DFT results

At the PBEsol level, tetragonal Hf2N2O (I4/mmm, No. 139) shows a bulk modulus K of 170 GPa. According to PBEsol, SrLaGaO4 (I4mm) (-0.5% biaxial strain in the (100) plane) has a total energy per atom referenced to zero strain of 0.679 meV per atom and an average in-plane stress (tensile positive) of -1.466 GPa.